Simulation summary

Within r²SCAN on HSE06 geometries, Sb on Si's site next to a vacancy of Si in diamond cubic Si (Fd-3m) (charge -2, spin 1/2, about D3d symmetry, nucleus: Si with 4 Si at 2.35 to 2.36 Å, 3.92 Å from the atom with the most spin, mean of 12 alike) (remark: probably depends on the cell's size; sensitive to the k-mesh; rough, as it's sensitive to the k-mesh; the isotropic part lacks core polarization) is found to have an isotropic ²⁹Si hyperfine coupling a of -7.90 MHz and an axial ²⁹Si hyperfine coupling b (A∥ = a + 2b) of -0.44 MHz.
N on O's site next to interstitial H in Si2N2O (Cmc21) (charge +1, spin 1/2, about Cs symmetry, nucleus: Si with 4 N at 1.70 to 1.78 Å, 1.78 Å from the atom with the most spin, mean of 2 alike) was studied in DD-PBE0 on HSE06 geometries (remark: the isotropic part lacks core polarization), where its isotropic ²⁹Si hyperfine coupling a equals 29.8 MHz and its axial ²⁹Si hyperfine coupling b (A∥ = a + 2b) equals -0.53 MHz.
Within r²SCAN on HSE06 geometries, interstitial Si in zinc-blende SiGe (F-43m) (an ordered alloy, charge -1, spin 1/2, about C1 symmetry, nucleus: Si with 4 Ge at 2.40 to 2.41 Å, 2.96 Å from the atom with the most spin, mean of 2 alike) (remark: the state is in doubt; probably depends on the cell's size; the isotropic part lacks core polarization) is found to have an isotropic ²⁹Si hyperfine coupling a of -96.9 MHz and an axial ²⁹Si hyperfine coupling b (A∥ = a + 2b) of -2.33 MHz.
Interstitial Ta in β-Si3N4 (P63/m) (charge 0, spin 1/2, about S6 symmetry, nucleus: Si with 4 N at 1.73 to 1.74 Å, 5.36 Å from the atom with the most spin, mean of 6 alike) was studied in DD-PBE0 on HSE06 geometries (remark: the isotropic part lacks core polarization), where its isotropic ²⁹Si hyperfine coupling a equals -0.45 MHz and its axial ²⁹Si hyperfine coupling b (A∥ = a + 2b) equals -0.09 MHz.
Within PBEsol on HSE06 geometries, a Si vacancy defect paired with Cl on the C site in 4H-carborundum (4H polytype, charge 0, spin 1/2, on the hexagonal site of C and the quasi-cubic site of Si, about C1 symmetry, nucleus: Si with 4 C at 1.84 to 1.90 Å, 1.84 Å from the atom with the most spin, the lower in isotropic coupling's size of 2 such) (remark: the isotropic part lacks core polarization) is found to have an isotropic ²⁹Si hyperfine coupling a of 17.7 MHz and an axial ²⁹Si hyperfine coupling b (A∥ = a + 2b) of -0.92 MHz.
Within DD-PBE0 on HSE06 geometries, Ge on the Hf site in zircon-type hafnium(IV) silicate (charge -1, spin 1/2, about C2v symmetry, nucleus: Si with 4 O at 1.62 to 1.63 Å, 3.5 Å from the atom with the most spin, mean of 2 alike) (remark: this charge is never the stable one; the isotropic part lacks core polarization) is found to have an isotropic ²⁹Si hyperfine coupling a of -19.8 MHz and an axial ²⁹Si hyperfine coupling b (A∥ = a + 2b) of -1.96 MHz.
Within HSE, interstitial O paired with interstitial O in low quartz (silicon(IV) oxide) (charge +1, spin 1/2, about C2 symmetry, nucleus: Si with 4 O at 1.59 to 1.64 Å, 2.82 Å from the atom with the most spin, mean of 2 alike) (remark: the isotropic part lacks core polarization) is found to have an isotropic ²⁹Si hyperfine coupling a of -1.28 MHz and an axial ²⁹Si hyperfine coupling b (A∥ = a + 2b) of -0.63 MHz.